compound & symmetry & case & functional & remark & result \\
\hline
RhCo6Pt & P-6m2 & - & AM05 & - & N(E) within ~0.2 eV of E$_F$ 0.842 states/eV per atom; spin polarization near the Fermi level -38.21 %; highest spin magnetic moment among all atomic sites 1.704 μ_B \\
Sc$_2$NbSb (scandium niobium antimonide) & #40 & - & LDA & - & N(E) within ~0.2 eV of E$_F$ 1.107 states/eV per atom \\
LaCu2Ga2 & P4/nmm & - & SCAN & - & N(E) within ~0.2 eV of E$_F$ 0.580 states/eV per atom \\
D019 Ir$_3$W & - & strained +6.75% in shear between [11$\bar{2}$0] and [1$\bar{1}$00] & mBEEF & - & N(E) within ~0.2 eV of E$_F$ 0.545 states/eV per atom \\
PtAuO$_2$ (platinum gold oxide) & #10 & -3% axial strain in the [001] direction & HSE06 & - & N(E) within ~0.2 eV of E$_F$ 0.096 states/eV per atom \\
titanium tritelluride & #11 & - & optB88-vdW & - & N(E) within ~0.2 eV of E$_F$ 0.353 states/eV per atom \\
ThPb & P4/mmm & - & PBEsol+SOC & - & N(E) within ~0.2 eV of E$_F$ 0.612 states/eV per atom; average Fermi velocity 3.647 10⁵ m/s \\
NbV$_5$C$_4$ (niobium vanadium carbide) & #83 & - & PBEsol & - & N(E) within ~0.2 eV of E$_F$ 0.530 states/eV per atom \\
MnZn$_2$InN (manganese zinc indium nitride) & #123 & - & vdW-DF2 & - & N(E) within ~0.2 eV of E$_F$ 0.426 states/eV per atom; spin polarization near the Fermi level 7.12 %; highest spin magnetic moment among all atomic sites 3.296 μ_B \\
As$_2$In$_3$P & #164 & - & WC & doubtful & N(E) within ~0.2 eV of E$_F$ 0.493 states/eV per atom \\
Rh$_2$NiPtAl$_4$ intermetallic & #38 & under 10 GPa & PBEsol & doubtful: the average over energy may be far from the value at the Fermi level itself, and can even change the other way & N(E) within ~0.2 eV of E$_F$ 0.354 states/eV per atom \\
V2Co & I4/mcm & - & PBEsol & - & N(E) within ~0.2 eV of E$_F$ 1.101 states/eV per atom \\
Ca$_2$IrNi$_3$P$_4$ (calcium iridium nickel phosphide) & #115 & under 16 GPa & SG4 & - & N(E) within ~0.2 eV of E$_F$ 0.475 states/eV per atom \\
LuPdSn$_2$ intermetallic & #129 & - & WC & - & N(E) within ~0.2 eV of E$_F$ 0.509 states/eV per atom \\
Hf$_2$Co intermetallic & #140 & - & HSE12+SOC & - & N(E) within ~0.2 eV of E$_F$ 0.630 states/eV per atom \\
ScPt2Cd & P4/mmm & at 5 GPa & WC & - & N(E) within ~0.2 eV of E$_F$ 0.278 states/eV per atom; average Fermi velocity 7.709 10⁵ m/s \\
Ca$_2$FeCuO$_4$ (calcium iron copper oxide) & #65 & - & r2SCAN & - & N(E) within ~0.2 eV of E$_F$ 0.145 states/eV per atom; spin polarization near the Fermi level 14.85 %; highest spin magnetic moment among all atomic sites 3.216 μ_B \\
NiIn$_2$AlO$_6$ (nickel indium aluminum oxide) & #146 & - & PBEsol & - & N(E) within ~0.2 eV of E$_F$ 0.381 states/eV per atom; spin polarization near the Fermi level 99.99 %; highest spin magnetic moment among all atomic sites 0.755 μ_B \\
Al$_3$Cu$_2$HfNiSc$_2$ & #38 & (001) biaxial strain, ε = +1.2% & PBEsol & - & N(E) within ~0.2 eV of E$_F$ 0.595 states/eV per atom; strain energy per atom 2.629 meV atom⁻¹; average in-plane stress (tensile positive) 2.181 GPa \\
SmAuO$_3$ (samarium gold oxide) & #221 & - & TM & doubtful & N(E) within ~0.2 eV of E$_F$ 1.669 states/eV per atom \\
ScPdSn intermetallic & #189 & +1% axial strain in the [0001] direction & AM05 & - & N(E) within ~0.2 eV of E$_F$ 0.369 states/eV per atom \\
HfZrIr$_6$B (hafnium zirconium iridium boride) & #216 & (001) biaxial strain, ε = +3% & HSE06 & - & N(E) within ~0.2 eV of E$_F$ 0.311 states/eV per atom \\
CoAgSn$_2$ intermetallic & #164 & constrained to the CoCuSn$_2$ lattice & r2SCAN & - & N(E) within ~0.2 eV of E$_F$ 0.518 states/eV per atom; average Fermi velocity 6.666 10⁵ m/s \\
Hf$_3$NiO (hafnium nickel oxide) & #63 & constrained to the Hf$_3$NiN lattice & HSE06 & - & N(E) within ~0.2 eV of E$_F$ 0.452 states/eV per atom \\
indium monotelluride & #225 & +2% [110] uniaxial strain, lateral dimensions fixed & r2SCAN+D3(BJ) & - & N(E) within ~0.2 eV of E$_F$ 0.468 states/eV per atom; average Fermi velocity 9.642 10⁵ m/s; strain energy per atom 2.042 meV atom⁻¹; uniaxial stress (+ tensile, − compressive) 1.322 GPa \\
C$_2$Mo$_2$N$_3$Ti$_3$ & #160 & under 16 GPa & LDA & doubtful: the average over energy may be far from the value at the Fermi level itself, and can even change the other way & N(E) within ~0.2 eV of E$_F$ 0.417 states/eV per atom \\
WTe$_3$ (tungsten telluride) & #63 & strained +5.4% in shear between [001] and [100] & LDA & - & N(E) within ~0.2 eV of E$_F$ 0.407 states/eV per atom; strain energy per atom 13.62 meV atom⁻¹; stress in shear 3.291 GPa \\
GeHf$_3$Si$_5$ & #5 & constrained to the Ti$_3$Si$_5$Ge lattice & r2SCAN+SOC & - & N(E) within ~0.2 eV of E$_F$ 0.306 states/eV per atom \\
Cd$_2$PbSe$_2$Te & #156 & constrained to the PbMg$_2$Se$_2$Te lattice & PBEsol & - & N(E) within ~0.2 eV of E$_F$ 0.098 states/eV per atom \\
PtPd$_2$Al intermetallic & #123 & - & rMS-RPBEl & - & N(E) within ~0.2 eV of E$_F$ 0.774 states/eV per atom; average Fermi velocity 3.686 10⁵ m/s \\
Mo$_2$Au intermetallic & #139 & under 15 GPa & PBEsol & - & N(E) within ~0.2 eV of E$_F$ 0.706 states/eV per atom; average Fermi velocity 5.758 10⁵ m/s \\
RhCo$_7$ intermetallic & #225 & (001) biaxial strain, ε = +1.5% & r2SCAN & - & N(E) within ~0.2 eV of E$_F$ 0.722 states/eV per atom; spin polarization near the Fermi level -62.69 %; highest spin magnetic moment among all atomic sites 2.000 μ_B \\